vitreous Si2N2O, reaction Si-O + H2 → Si-H + H-O of one molecule with one Si-O bond, for one representative 1.6 Å Si–O bond, attacked Si coordinated by 3 O and 1 N, leaving O by 2 Si, Si–O–Si angle 145° | PBE0-D3(BJ) on r²SCAN+rVV10 geometries (remark: a learned potential made the glass; the attacked bond doesn't fully break) | calculated supercell bandgap at the Γ point in the transition state 5.01 eV | calculated Γ–Γ gap of the periodic cell in the product configuration 4.98 eV
P-doped amorphous SiO2 (PSG) with eight Si atoms for every P atom (simulation cell Si32P4O74), reaction Si-O + HBr → Si-Br + H-O of one molecule with one Si-O bond, breaking one 1.63 Å bond, chosen for its low saddle-point energy, between an attacked Si with 4 O ligands and a leaving O linking 2 Si at an angle of 127° | PBE0-D3(BJ) on r²SCAN+rVV10 geometries (remark: the glass is a bond-switching model) | calculated HOMO–LUMO gap at Γ of the initial molecule-free cell 7.93 eV | calculated cell bandgap at the Γ point with the molecule adjacent, prior to reaction 6.87 eV | calculated supercell bandgap at the Γ point in the transition state 6.21 eV | calculated Γ–Γ gap of the periodic cell in the product configuration 7.19 eV
vitreous Zr2Al2O7, reaction Al-O + HF → Al-F + H-O of one molecule with one Al-O bond, at a 2 Å scissile bond chosen as representative, where the attacked aluminum has 6 O ligands and the leaving oxygen binds 2 Al and 1 Zr at 98° and 126° to the bond | r²SCAN+rVV10 (remark: a learned potential made the glass) | calculated HOMO–LUMO gap at Γ of the initial molecule-free cell 3.92 eV
amorphous silicon nitride with excess silicon and 13 at.% incorporated H (SiN:H, simulated as Si52N56H16), reaction Si-N + H2 → Si-H + H-N of one molecule with one Si-N bond, at one 1.79 Å bond picked for a low product, with the attacked Si bonded to 3 N and 1 Si, and the leaving N to 3 Si at angles of 111° and 128° to the bond | PBE0-D3(BJ) on r²SCAN+rVV10 geometries (remark: the glass is a bond-switching model) | calculated HOMO–LUMO gap at Γ of the initial molecule-free cell 4.08 eV | calculated cell bandgap at the Γ point with the molecule adjacent, prior to reaction 4.07 eV | calculated supercell bandgap at the Γ point in the transition state 4.07 eV | calculated Γ–Γ gap of the periodic cell in the product configuration 3.97 eV
amorphous SiOₓ with x = 1.5 (modelled as Si44O66), reaction Si-O + H2O → Si-OH + H-O of one molecule with one Si-O bond, at one 1.65 Å bond picked for a low transition state, with the attacked Si bonded to 3 O and 1 Si, and the leaving O to 2 Si at an angle of 121° to the bond | PBE0-D3(BJ) on r²SCAN+rVV10 geometries (remark: the glass is a bond-switching model; the highest of 2 saddles) | calculated supercell bandgap at the Γ point in the transition state 4.64 eV
Si30C10O55H30 supercell representing OSG (SiCOH) with 1 terminal methyl per 3 Si, reaction Si-O + H2O → Si-OH + H-O of one molecule with one Si-O bond, for one 1.64 Å Si–O bond selected for low transition-state energy, attacked Si coordinated by 3 O and 1 C, leaving O by 2 Si, Si–O–Si angle 124° | PBE0-D3(BJ) on r²SCAN+rVV10 geometries (remark: the glass is a bond-switching model) | calculated HOMO–LUMO gap at Γ of the initial molecule-free cell 8.00 eV | calculated cell bandgap at the Γ point with the molecule adjacent, prior to reaction 7.60 eV | calculated supercell bandgap at the Γ point in the transition state 7.70 eV | calculated Γ–Γ gap of the periodic cell in the product configuration 7.83 eV
methyl-terminated OSG (SiCOH) with Me/Si = 1.0 (Si22C22O33H66 cell), reaction Si-CH3 + H2 → Si-H + CH4 of one molecule with one Si-CH3 bond, attack on Si bonded to 3 O and 1 C, cleaving one 1.85 Å bond to C that carries 3 H and 1 Si, at 110°, 110° and 113° to that bond, site chosen for low product energy | PBE0-D3(BJ) on r²SCAN+rVV10 geometries (remark: the glass is a bond-switching model) | calculated HOMO–LUMO gap at Γ of the initial molecule-free cell 7.65 eV | calculated cell bandgap at the Γ point with the molecule adjacent, prior to reaction 7.69 eV | calculated supercell bandgap at the Γ point in the transition state 6.26 eV | calculated Γ–Γ gap of the periodic cell in the product configuration 7.64 eV
amorphous hydrogenated silicon carbonitride (a-SiCN:H) containing 39 at.% hydrogen (Si36N22C28H54 model), reaction Si-CH3 + HF → Si-F + CH4 of one molecule with one Si-CH3 bond, attack on Si bonded to 2 N and 2 C, cleaving one 1.85 Å bond to C that carries 3 H and 1 Si, at 108°, 110° and 114° to that bond, site chosen for low product energy | r²SCAN+rVV10 (remark: the glass is a bond-switching model) | calculated HOMO–LUMO gap at Γ of the initial molecule-free cell 4.08 eV | calculated cell bandgap at the Γ point with the molecule adjacent, prior to reaction 4.04 eV | calculated Γ–Γ gap of the periodic cell in the product configuration 4.09 eV
vitreous TiO2, reaction Ti-O + H2 → Ti-H + H-O of one molecule with one Ti-O bond, one representative bond of length 2.22 Å between the attacked Ti (bound to 6 O) and the departing O (bound to 4 Ti, at 101°, 109° and 141° to the bond) | PBE0-D3(BJ) on r²SCAN+rVV10 geometries (remark: a learned potential made the glass) | calculated HOMO–LUMO gap at Γ of the initial molecule-free cell 4.97 eV | calculated cell bandgap at the Γ point with the molecule adjacent, prior to reaction 4.95 eV
vitreous SrTiO3, reaction Sr-O + H2O → Sr-OH + H-O of one molecule with one Sr-O bond, at one 2.41 Å bond picked for a low product, with the attacked Sr bonded to 7 O, and the leaving O to 1 Ti and 3 Sr at angles of 98°, 112° and 116° to the bond | PBE0-D3(BJ) on r²SCAN+rVV10 geometries (remark: a learned potential made the glass; the attacked bond doesn't fully break) | calculated supercell bandgap at the Γ point in the transition state 5.66 eV | calculated Γ–Γ gap of the periodic cell in the product configuration 5.61 eV
borophosphosilicate glass with three B and two P to 14 Si (modelled as Si28B6P4O75), reaction P=O + NH3 → P(NH2)-OH of one molecule with one P=O bond, at one 1.46 Å bond picked for a low product, with the attacked P bonded to 4 O, and the double bond's O to 1 P | r²SCAN+rVV10 (remark: the glass is a bond-switching model) | calculated HOMO–LUMO gap at Γ of the initial molecule-free cell 5.77 eV | calculated cell bandgap at the Γ point with the molecule adjacent, prior to reaction 5.59 eV | calculated supercell bandgap at the Γ point in the transition state 5.18 eV | calculated Γ–Γ gap of the periodic cell in the product configuration 5.49 eV
vitreous SiO2, reaction Si-O + HBr → Si-Br + H-O of one molecule with one Si-O bond, breaking one 1.64 Å bond, chosen for its low saddle-point energy, between an attacked Si with 4 O ligands and a leaving O linking 2 Si at an angle of 128° | PBE0-D3(BJ) on r²SCAN+rVV10 geometries (remark: a learned potential made the glass) | calculated HOMO–LUMO gap at Γ of the initial molecule-free cell 8.24 eV | calculated cell bandgap at the Γ point with the molecule adjacent, prior to reaction 7.01 eV | calculated supercell bandgap at the Γ point in the transition state 6.33 eV | calculated Γ–Γ gap of the periodic cell in the product configuration 7.20 eV
amorphous silicon nitride with 20 at.% incorporated H (SiN:H, simulated as Si44N62H26), reaction Si-N + H2S → Si-SH + H-N of one molecule with one Si-N bond, attack at the Si of one SiN4 unit, 1.75 Å bond taken as typical, leaving N shared by 3 Si at 112° and 124° to this bond | PBE0-D3(BJ) on r²SCAN+rVV10 geometries (remark: the glass is a bond-switching model) | calculated HOMO–LUMO gap at Γ of the initial molecule-free cell 5.71 eV | calculated cell bandgap at the Γ point with the molecule adjacent, prior to reaction 5.70 eV
vitreous Al2O3, reaction Al-O + CH3OH → Al-OCH3 + H-O of one molecule with one Al-O bond, one representative bond of length 1.81 Å between the attacked Al (bound to 4 O) and the departing O (bound to 4 Al, at 105°, 106° and 109° to the bond) | PBE0-D3(BJ) on r²SCAN+rVV10 geometries (remark: a learned potential made the glass) | calculated HOMO–LUMO gap at Γ of the initial molecule-free cell 6.23 eV | calculated cell bandgap at the Γ point with the molecule adjacent, prior to reaction 6.19 eV | calculated Γ–Γ gap of the periodic cell in the product configuration 6.01 eV
hydrogenated amorphous silicon carbide (SiC:H) with 42% H (modelled as Si40C44H60), reaction Si-H + HF → Si-F + H2 of one molecule with one Si-H bond, at one 1.48 Å bond picked as typical, with the attacked Si bonded to 1 H and 3 C, and the leaving H to 1 Si | PBE0-D3(BJ) on r²SCAN+rVV10 geometries (remark: the glass is a bond-switching model) | calculated HOMO–LUMO gap at Γ of the initial molecule-free cell 4.57 eV | calculated cell bandgap at the Γ point with the molecule adjacent, prior to reaction 4.56 eV | calculated supercell bandgap at the Γ point in the transition state 4.54 eV | calculated Γ–Γ gap of the periodic cell in the product configuration 4.60 eV
amorphous InGaZnO4, reaction Ga-O + HF → Ga-F + H-O of one molecule with one Ga-O bond, at one 1.91 Å bond picked for a low transition state, with the attacked Ga bonded to 5 O, and the leaving O to 2 Ga and 1 In at angles of 104° and 105° to the bond | PBE0-D3(BJ) on r²SCAN+rVV10 geometries (remark: a learned potential made the glass) | calculated HOMO–LUMO gap at Γ of the initial molecule-free cell 3.34 eV
vitreous Hf2Si2O5N2, reaction Si-O + HF → Si-F + H-O of one molecule with one Si-O bond, at one 1.6 Å bond picked for a low transition state, with the attacked Si bonded to 3 O and 1 N, and the leaving O to 1 Si and 1 Hf at an angle of 137° to the bond | r²SCAN+rVV10 (remark: a learned potential made the glass; the highest of 2 saddles; the attacked bond doesn't fully break) | calculated supercell bandgap at the Γ point in the transition state 3.25 eV
amorphous GeS2, reaction Ge-S + H2O → Ge-OH + H-S of one molecule with one Ge-S bond, at one 2.22 Å bond picked as typical, with the attacked Ge bonded to 4 S, and the leaving S to 2 Ge at an angle of 100° to the bond | PBE0-D3(BJ) on r²SCAN+rVV10 geometries (remark: a learned potential made the glass; a higher saddle may lie on the way) | calculated supercell bandgap at the Γ point in the transition state 3.00 eV
fluorinated silica glass (SiOF) at 7 at.% F (simulated as Si36F8O68), reaction Si-O + NH3 → Si-NH2 + H-O of one molecule with one Si-O bond, attack on Si bonded to 4 O, cleaving one typical 1.62 Å bond to O that bridges 2 Si at 141° | PBE0-D3(BJ) on r²SCAN+rVV10 geometries (remark: the glass is a bond-switching model) | calculated HOMO–LUMO gap at Γ of the initial molecule-free cell 8.45 eV | calculated cell bandgap at the Γ point with the molecule adjacent, prior to reaction 6.53 eV | calculated supercell bandgap at the Γ point in the transition state 6.97 eV | calculated Γ–Γ gap of the periodic cell in the product configuration 7.55 eV
amorphous Y2Si2O7, reaction Si-O + H2O → Si-OH + H-O of one molecule with one Si-O bond, at one 1.66 Å bond picked as typical, with the attacked Si bonded to 4 O, and the leaving O to 1 Si and 2 Y at angles of 99° and 126° to the bond | PBE0-D3(BJ) on r²SCAN+rVV10 geometries (remark: a learned potential made the glass) | calculated HOMO–LUMO gap at Γ of the initial molecule-free cell 6.63 eV | calculated cell bandgap at the Γ point with the molecule adjacent, prior to reaction 6.80 eV | calculated Γ–Γ gap of the periodic cell in the product configuration 6.76 eV
amorphous Sc2O3, reaction Sc-O + H2O → Sc-OH + H-O of one molecule with one Sc-O bond, at one 2.31 Å bond picked as typical, with the attacked Sc bonded to 7 O, and the leaving O to 4 Sc at angles of 90°, 100° and 132° to the bond | PBE0-D3(BJ) on r²SCAN+rVV10 geometries (remark: a learned potential made the glass) | calculated HOMO–LUMO gap at Γ of the initial molecule-free cell 6.29 eV | calculated cell bandgap at the Γ point with the molecule adjacent, prior to reaction 6.14 eV | calculated Γ–Γ gap of the periodic cell in the product configuration 6.31 eV
vitreous Y2O3, reaction Y-O + HF → Y-F + H-O of one molecule with one Y-O bond, single 2.32 Å bond picked for low TS energy, attacked Y 6-fold coordinated by O, leaving O 3-fold coordinated by Y with its other bonds at 96° and 131° to this one | PBE0-D3(BJ) on r²SCAN+rVV10 geometries (remark: a learned potential made the glass; the molecule falls apart with no barrier) | calculated Γ–Γ gap of the periodic cell in the product configuration 6.06 eV
vitreous SnO2, reaction Sn-O + HF → Sn-F + H-O of one molecule with one Sn-O bond, attack at the Sn of one SnO6 unit, 2.02 Å bond taken as typical, leaving O shared by 3 Sn at 123° and 139° to this bond | PBE0-D3(BJ) on r²SCAN+rVV10 geometries (remark: a learned potential made the glass) | calculated HOMO–LUMO gap at Γ of the initial molecule-free cell 3.08 eV
amorphous SiOCN with 11% H (modelled as Si40O40N18C10H14), reaction Si-C + H2O → Si-OH + H-C of one molecule with one Si-C bond, at one 1.88 Å bond picked as typical, with the attacked Si bonded to 2 O, 1 N and 1 C, and the leaving C to 4 Si at angles of 105°, 111° and 122° to the bond | r²SCAN+rVV10 (remark: the glass is a bond-switching model) | calculated HOMO–LUMO gap at Γ of the initial molecule-free cell 4.89 eV | calculated cell bandgap at the Γ point with the molecule adjacent, prior to reaction 4.90 eV | calculated supercell bandgap at the Γ point in the transition state 4.70 eV | calculated Γ–Γ gap of the periodic cell in the product configuration 4.76 eV
vitreous Si4O5N2, reaction Si-N + H2O → Si-OH + H-N of one molecule with one Si-N bond, at one 1.84 Å bond picked for a low transition state and for a low product, with the attacked Si bonded to 3 O and 1 N, and the leaving N to 3 Si at angles of 110° and 142° to the bond | PBE0-D3(BJ) on r²SCAN+rVV10 geometries (remark: a learned potential made the glass) | calculated HOMO–LUMO gap at Γ of the initial molecule-free cell 6.07 eV | calculated cell bandgap at the Γ point with the molecule adjacent, prior to reaction 6.25 eV | calculated supercell bandgap at the Γ point in the transition state 6.16 eV | calculated Γ–Γ gap of the periodic cell in the product configuration 6.42 eV
vitreous Zn2SiO4, reaction Zn-O + H2O → Zn-OH + H-O of one molecule with one Zn-O bond, one representative site: d(Zn–O) = 2.07 Å, attacked Zn neighbors 5 O, leaving O neighbors 1 Si + 3 Zn, ∠Zn–O–X = 96°, 117°, 121° from this bond | PBE0-D3(BJ) on r²SCAN+rVV10 geometries (remark: a learned potential made the glass) | calculated HOMO–LUMO gap at Γ of the initial molecule-free cell 4.84 eV | calculated cell bandgap at the Γ point with the molecule adjacent, prior to reaction 4.94 eV | calculated Γ–Γ gap of the periodic cell in the product configuration 4.88 eV
amorphous HfAl2O5, reaction Hf-O + H2O → Hf-OH + H-O of one molecule with one Hf-O bond, at one 2.07 Å bond picked for a low transition state, with the attacked Hf bonded to 7 O, and the leaving O to 2 Al and 1 Hf at angles of 103° and 104° to the bond | r²SCAN+rVV10 (remark: a learned potential made the glass; the attacked bond doesn't fully break) | calculated supercell bandgap at the Γ point in the transition state 4.48 eV | calculated Γ–Γ gap of the periodic cell in the product configuration 4.52 eV
amorphous Na2Si2O5, reaction Si-O + H2O → Si-OH + H-O of one molecule with one Si-O bond, at one 1.58 Å bond picked as typical, with the attacked Si bonded to 4 O, and the leaving O to 1 Si and 3 Na at angles of 92°, 108° and 132° to the bond | PBE0-D3(BJ) on r²SCAN+rVV10 geometries (remark: a learned potential made the glass) | calculated HOMO–LUMO gap at Γ of the initial molecule-free cell 6.20 eV | calculated cell bandgap at the Γ point with the molecule adjacent, prior to reaction 6.23 eV
Si32C16O48H32 model of organosilicate glass (SiCOH) in which one bridge in four is CH2, reaction Si-C + HF → Si-F + H-C of one molecule with one Si-C bond, a single typical 1.86 Å bond between the attacked Si (bound to 2 O, 2 C) and the leaving C (bound to 2 H, 2 Si, angles to the bond 107°, 110°, 115°) | PBE0-D3(BJ) on r²SCAN+rVV10 geometries (remark: the glass is a bond-switching model) | calculated HOMO–LUMO gap at Γ of the initial molecule-free cell 7.13 eV | calculated cell bandgap at the Γ point with the molecule adjacent, prior to reaction 7.13 eV | calculated supercell bandgap at the Γ point in the transition state 7.11 eV | calculated Γ–Γ gap of the periodic cell in the product configuration 7.17 eV
vitreous LaAlO3, reaction La-O + H2O → La-OH + H-O of one molecule with one La-O bond, one representative site: d(La–O) = 2.5 Å, attacked La neighbors 8 O, leaving O neighbors 1 Al + 3 La, ∠La–O–X = 92°, 98°, 104° from this bond | PBE0-D3(BJ) on r²SCAN+rVV10 geometries (remark: a learned potential made the glass; the attacked bond doesn't fully break) | calculated Γ–Γ gap of the periodic cell in the product configuration 6.02 eV
sp²-hybridized amorphous BN, reaction B-N + HF → B-F + H-N of one molecule with one B-N bond, attack at the B of one BN3 unit, 1.46 Å bond taken as typical, leaving N shared by 3 B at 121° and 129° to this bond | PBE0-D3(BJ) on r²SCAN+rVV10 geometries (remark: the glass is a bond-switching model) | calculated HOMO–LUMO gap at Γ of the initial molecule-free cell 4.21 eV | calculated cell bandgap at the Γ point with the molecule adjacent, prior to reaction 4.22 eV | calculated supercell bandgap at the Γ point in the transition state 4.19 eV | calculated Γ–Γ gap of the periodic cell in the product configuration 4.21 eV
vitreous Ta2O5, reaction Ta-O + HF → Ta-F + H-O of one molecule with one Ta-O bond, breaking one 2.06 Å bond, chosen for its low saddle-point energy, between an attacked Ta with 5 O ligands and a leaving O linking 2 Ta at an angle of 139° | PBE0-D3(BJ) on r²SCAN+rVV10 geometries (remark: a learned potential made the glass; the attacked bond doesn't fully break) | calculated supercell bandgap at the Γ point in the transition state 5.52 eV | calculated Γ–Γ gap of the periodic cell in the product configuration 5.50 eV